At the DFT-LDA level, the (101̄0) facet of trigonal Sc₂C (discandium carbide) [P3̄m1] (11.4 Å thick layer) shows an E_vac − EF of 2.05 eV. At the PET-OMat-S (machine-learned potential) level, orthorhombic BaSe₃ (barium triselenide) [Cmcm] shows an enthalpy of formation of -0.99 eV atom⁻¹. At the HSE06 hybrid DFT level, the (010) facet of monoclinic cesium iridium oxide (Cs₄IrO₄) [C2/m] (10.0 Å thick layer) (remark: doubtful) shows an ionization energy of 3.83 eV. According to DFT (PBEsol), orthorhombic Hf-Co-Zn compound Hf₂Co₂Zn [Immm] (remark: without LO-TO splitting) has a highest optical phonon frequency at Γ of 269 cm^-1. According to SevenNet-0 (machine-learned potential), cubic Ta-In compound Ta₃In [Pm3̄n] has a G_VRH of 40.04 GPa, a Young's modulus (Voigt–Reuss–Hill average) of 112.0 GPa, an elastic constant C11 of 232.1 GPa, an elastic constant C12 of 161.9 GPa, an elastic constant C44 of 43.75 GPa and a maximum phonon frequency at Γ (simulation cell) of 157.1 cm^-1. According to MACE-MPA-0 (machine-learned potential), monoclinic Zr-Zn-Pd-Ag compound Zr₂ZnPd₈Ag [Cm] (near configuration) (remark: doubtful: the result may have an error that comes from the set-up or the analysis) has a pair interaction energy (negative = attractive) of -0.393 eV. At the HISS level, monoclinic TaSn₃S₄Se₄ [P2/m] shows an electronic density of states near the Fermi level (within about 0.4 eV) of 0.135 states/eV per atom. At the AM05 level, a neutral strontium self-interstitial (Srᵢ) in trigonal strontium ruthenium cobalt oxide (SrRuCoO₆) [P312] (27-atom cell, chemical potentials of the pure elements) (remark: doubtful: it includes the strain energy of another functional's geometry) shows a formation enthalpy of -3.31 eV.